Calculated properties

1. substitutional Ta at the Σ5(310)[001] symmetric tilt grain boundary in fcc Cu, one Ta atom per 0.20 nm² of boundary, pulled along its normal at 0 K with the lateral lattice held, 40-site bicrystal 3.6 Å across at its narrowest with boundaries 12 Å apart, strain counted from the clean bicrystal's length, tension positive: GGA-PBEsol (remark: not fully relaxed) normal component of stress at 24.75% extension 16.4 GPa, normal component of stress at 25.5% extension 16.6 GPa, normal component of stress at 27% extension 15.3 GPa